{"compound": "2H-MoS2", "space_group": "#194", "system": "chlorine substitutional on sulfur, total magnetic moment 0 μB for q = +1 and 1 μB for q = 0", "method": "HISS", "remark": "such values missed their lab check", "relaxation energy (charge +1, from the geometry of charge 0) [eV]": 0.33, "Huang Rhys factor (charge +1, from the geometry of charge 0)": 10, "effective phonon energy (charge +1, along the +1/0 configuration coordinate) [meV]": 32, "relaxation energy (charge 0, from the geometry of charge +1) [eV]": 0.13, "Huang Rhys factor (charge 0, from the geometry of charge +1)": 6.5, "effective phonon energy (charge 0, along the +1/0 configuration coordinate) [meV]": 19}
{"compound": "HfZrO4", "space_group": "#7", "system": "fluorine–tungsten defect pair (F(O)–W(Hf)), polar orthorhombic phase, Hf and Zr in alternate (001) planes, charge -1, spin 1, on the O site with 2 Hf and 1 Zr at a mean 2.11 Å, about C1 symmetry, nucleus: W with 5 O at 2.05 to 2.25 Å, 1 F at 2.32 Å and 1 Zr at 2.81 Å, part of the defect and with the most spin", "method": "r2SCAN on HSE06 geometries", "net spin on the atom (in its Voronoi cell) [electrons]": 1.508}
{"compound": "GaEt3 adsorbed on aminated monoclinic HfO2(001), with 3.8 bridging NH2 and 3.8 bridging OH per nm²", "system": "molecular adsorption, coverage 0.95 nm⁻²", "method": "r2SCAN+rVV10", "remark": "the surface is metastable, as it has a lower form", "net Bader charge on the adsorbate [e]": -0.06, "vacuum level shift on adsorption [eV]": 0.57}
{"compound": "amorphous In-Ga-Zn-O (In:Ga:Zn = 2:3:1)", "system": "O atom (bonded to 3 In and 1 Zn; 3.35 Å from the defect) at an O vacancy (charge 0; the missing O was bonded to 2 In, 1 Ga and 1 Zn; nearest metals Zn at 1.4 Å, In at 1.8 Å, In at 2.3 Å, Ga at 2.7 Å and Ga at 3.8 Å)", "method": "r2SCAN", "remark": "such values missed their lab check; a learned potential made the glass", "quadrupole coupling C_Q of ¹⁷O [MHz]": 1.30, "field-gradient asymmetry η": 0.74}
{"compound": "single W adatom on bare CoSi2(111), ending in a Si-Co-Si trilayer", "method": "rev-vdW-DF2", "remark": "the same calculation in r2SCAN+rVV10 missed its lab check on metal adatoms", "adsorption energy from the free atom (negative if bound) [eV]": -7.817}
{"compound": "clean RuO2(110)", "system": "ordered monolayer of the carboxylic acid C9H18O2 (R-COOH → RCOO* + H*, R = octyl, H* on a surface anion), packing density 2.55 molecules/nm², 1 per supercell", "method": "BEEF-vdW on rev-vdW-DF2 geometries", "remark": "this kind of calculation missed its lab check; r2SCAN+rVV10's magnetism here may be an artefact; such changes were mostly too negative; without spin, though the layer may be magnetic", "change in work function on coating [eV]": -0.97}
{"compound": "m-ZrO2", "system": "silicon–vacancy defect pair (Si(Zr)–V(Zr)), charge -4, C1 symmetry, local vibrational mode: the 2nd highest of 3, mainly a stretch of O-Si", "method": "RPBE at r2SCAN's lattice", "remark": "its lab check passed, but had no case like this", "harmonic wavenumber [cm-1]": 990}
{"compound": "wurtzite GaN", "system": "iron–vacancy defect pair (Fe(Ga)–V(N)), minimum-energy configuration at every charge state", "method": "DD-r2SCAN", "remark": "not checked against measurements", "transition level above valence band (0/-1) [eV]": 2.82, "pressure coefficient of the transition level's height above the valence band (0/-1) [meV/GPa]": -16, "pressure coefficient of the transition level's depth below the conduction band (0/-1) [meV/GPa]": 53}
{"compound": "vacancy-compensated Ca-doped ZrO2 in the antipolar Pbca structure, 6.25% Ca on cation sites, 3.12% V_O on O sites", "system": "on a (001) polar-phase template at +2% epitaxial strain, in its own energetically favored orientation, one Zr30Ca2O62 quasirandom configuration", "method": "r2SCAN", "remark": "not checked against measurements; the polar phase is strongly distorted", "energy relative to the polar Pca21 film [meV per formula unit]": -32.6}
{"compound": "diffusion of the pair of substitutional Sb and a vacancy on Si sites along the (114)[1-10] symmetric tilt grain boundary in C11b WSi2", "method": "PBEsol", "remark": "not checked against measurements", "segregation energy from the same defect in bulk WSi2 (negative if bound) [eV]": -2.93}
{"compound": "interstitial O near the SiO2/Si(110) interface", "system": "0.9 Å into the amorphous SiO2 from interface 2, bonded to 2 Si at charge 0, Fermi level at the VBM of Si, against O2 molecules", "method": "HISS", "remark": "one site in one model; the defect moves or rebonds away from this site; not checked against measurements", "formation energy (charge 0) [eV]": -3.97}
{"compound": "amorphous TiSi2O6", "system": "one N2 molecule, at one cell's lowest site, centred 3.13 Å from the nearest atom of the undisturbed glass, closest contact N to O 3.10 Å", "method": "rev-vdW-DF2 on r2SCAN+rVV10 geometries", "remark": "not checked against measurements; a learned potential made the glass", "solution energy (from the free gas, negative if bound) [eV]": -0.28}